Calculated properties

With HSE06, we obtain for a H interstitial in LiCa7Ge3H3 (Pnma, #62) a transition level above valence band (+1/-1) of 0.54 eV and a transition level below conduction band (+1/-1) of 0.70 eV.
With HSE06, we obtain for W on Nb's site in Mg4Nb2O9 (P-3c1) a transition level above valence band (+1/0) of 4.08 eV, a transition level below conduction band (+1/0) of 1.19 eV, a transition level above valence band (0/-1) of 4.44 eV and a transition level below conduction band (0/-1) of 0.83 eV.